Mg₂Cd₂Se₃Te (space group R3m, #160), Bi-on-Te substitution (Bi_Te), 1 out of 4 by r2SCAN+D4 (remark: doubtful: the moment doesn't fit the electron count, so bands are partly filled on this k-mesh) → total magnetization of the cell 0.778 Bohr magnetons, maximum atom-resolved spin moment 0.236 Bohr magnetons